We ran HSE06@PBE on the (010) AlO2Rb surface [Pna2_1] (4.0 Å thick film) and found that its VBM depth below vacuum is 5.49 eV.

When a Vac_F⁰ center in F3Sc [Pm-3m] (32-atom supercell) is calculated with DFT (PBEsol), the total spin magnetic moment of the cell is 1 μ_B and the largest single-site spin moment (m_max) is 0.212 μ_B.

When the (11-20) Ge2Si surface [P3m1] (slab thickness 4.0 Å, H-passivated) is calculated with HSE06@PBE, the electron affinity (EA) is 2.56 eV.

We ran DFT (PBEsol) on the (100) HfOSi surface [P4/nmm] (8.2 Å thick film) and found that its mean nearest-neighbor separation is 2.222 Å, its separation of the film's two opposite outermost atomic planes is 7.247 Å and its closest atom–atom distance is 2.030 Å.

When SnPbSi4Ge6 [Pm] is calculated with PET-OMAD-S (machine-learned potential), the aggregate shear-wave velocity VS is 2.559 km/s and the θD from elastic constants is 294.8 K.

When the (10-10) surface of Sn2PbS3 [P-3m1] (3.6 Å film) is calculated with DFT (PBEsol), the electron affinity (EA) is 3.97 eV.

We ran DFT (PBE) on the (110) rutile O2Ti surface [P4_2/mnm] (6.6 Å thick film) and found that its electron affinity (EA) is 5.09 eV. Experimentally, O2Ti (rutile, P42/mnm) has an electron affinity of 4 eV.

When an In_Ga⁰ center in CuPt-ordered As2GaIn [R3m] (28-atom supercell) is calculated with DFT-LDA, the calculated occupied-unoccupied gap is 0.000 eV.